- scandium trialuminide (Pm-3m), free-standing (111) slab, 1.18 nm thick,, slab of 5 atomic layers, ordered H adlayer (3.5 atoms/nm²) on the top surface, 300 K, transport along [10-1]: RPBE on rescaled r2SCAN geometries (remark: not checked against measurements) ballistic conductance per width (Fermi level shifted by -0.2 eV) 5.32 G₀/nm, ballistic conductance per width (Fermi level shifted by -0.1 eV) 4.87 G₀/nm, ballistic conductance per width (Fermi level shifted by +0.1 eV) 5.56 G₀/nm, ballistic conductance per width (Fermi level shifted by +0.2 eV) 5.51 G₀/nm
- Si-C bond-breaking step in wet etching of low-k SiCOH (modeled by the Si(CH3)3-CH3 cluster) by HF in water, direct reaction in 1 M etchant without forming an adduct, 3 extra explicit solvent waters: r2SCAN-D4/SMD//B3LYP-D4 (remark: this method missed its lab check; the change with temperature is unreliable) log10 of the Eyring rate per bond in s⁻¹ (80 °C, 1 mol/L of etchant) -10.6
- a-GaZnO (Ga:Zn = 2:1), Ga atom (neighbours O at 1.85, 1.85, 1.86 and 1.87 Å; nearest metal Zn at 2.82 Å; 7.81 Å from the defect) at an O vacancy holding one H (charge 0; as H on metal; the missing O was bonded to 2 Ga and 1 Zn; nearest metals Ga at 1.9 Å, Ga at 2.0 Å, Zn at 2.1 Å, Ga at 2.6 Å and Zn at 3.1 Å): r2SCAN (remark: not checked against measurements; a learned potential made the glass; this method's Ga and In couplings were 30 to 70% too small in two measured radicals; the isotropic part lacks core polarization; this form is never the stable one in HSE06) isotropic ⁶⁹Ga hyperfine coupling 92.7 MHz, principal ⁶⁹Ga hyperfine value (smallest in size) 89.2 MHz, principal ⁶⁹Ga hyperfine value (middle in size) 89.6 MHz, principal ⁶⁹Ga hyperfine value (largest in size) 99.3 MHz
- monoclinic HfO2 (P21/c), interstitial C, net spin 1 μB at charge +1 and 0 μB at charge 0: HISS mass-weighted displacement ΔQ between the charge states (+1/0) 2.65 amu^½ Å, largest displacement of an atom between the charge states (+1/0) 0.26 Å
- substitutional In at the Si site 2.5 Å below the Ni/Si-terminated NiSi(111) surface, lattice constants ordered b < a < c: BEEF-vdW on rescaled rev-vdW-DF2 geometries (remark: the same calculation in rev-vdW-DF2 missed its lab check on pure metals) substitution energy (In taken from gaseous InH3 minus 3/2 H2, Si returned to solid Si) -0.71 eV, segregation energy (from the like site 4.9 Å deep, negative if this site is favored) -0.01 eV
- gas-phase ion-pair formation e⁻ + InMe2(NEtMe) → InMe2⁻ + NEtMe⁺ (rearranged) + e⁻: ωB97M-V//ωB97X-D3(BJ) (remark: not checked against measurements) thermochemical threshold energy at 0 K 6.63 eV
- HBr on an initially clean (100) surface of MgO, not dissociated, surface concentration 0.71E14 cm-2: r2SCAN+rVV10 (remark: at best metastable, as a reacted form is lower in r2SCAN+rVV10) net Bader charge on the adsorbate -0.05 e, vacuum level shift on adsorption -0.15 eV
- OH-terminated amorphous Al2O3 (7.2 OH nm⁻²), reaction O-H* + Ru(cymene)(chd) → O-Ru(chd)(cymene·H)* (Ru(cymene)(chd) = (1,3-cyclohexadiene)(p-cymene)ruthenium), cell footprint 1.11 nm², gas pressure set to 10 Pa: transition-state theory on r2SCAN+rVV10 (remark: this method missed its lab check on sticking probabilities; a lower path may exist; an approximate top, which may be no true saddle; crowded by its periodic images; includes a surface proton's move; one patch of a glass that a learned potential made; the slab has a lower form) log10 of the prefactor of the reaction from the adsorbed state in s⁻¹ (250 °C) 12.3, log10 of the rate constant of the reaction from the adsorbed state in s⁻¹ (250 °C) -7.6